{"compound": "amorphous InGaZnO₄ with a low mass density of 5.53 g cm⁻³", "system": "O atom (bonded to 1 In and 2 Ga; 3.63 Å from the defect) at interstitial H (charge -1; as a hydroxyl; nearest metals In at 2.6 Å, Ga at 2.6 Å, Ga at 3.1 Å, In at 3.3 Å and Ga at 3.4 Å)", "method": "r2SCAN meta-GGA", "remark": "not checked against measurements; a learned potential made the glass; metals trap two of the electrons, and in HSE06 such forms are almost never as stable as charge +1; without the cell's charged background, about 0.2 eV higher per unit of positive charge; with the core hole its sign may differ", "initial-state O 1s binding-energy shift (relative to its element's mean in the defect-free film) [eV]": 0.35, "initial-state O 1s binding-energy shift (relative to the same atom without the defect) [eV]": -0.05}